Task: estimate the PBEsol on HSE06 geometries result for substitutional Tc on the Ga site in wurtzite GaN (charge +1, spin 1/2, about Cs symmetry, nucleus: Ga with 4 N at 1.94 to 1.97 Å, 3.28 Å from the atom with the most spin, mean of 2 alike) (remark: the isotropic part lacks core polarization).
Answer: isotropic ⁶⁹Ga hyperfine coupling a 8.44 MHz and axial ⁶⁹Ga hyperfine coupling b (A∥ = a + 2b) 1.83 MHz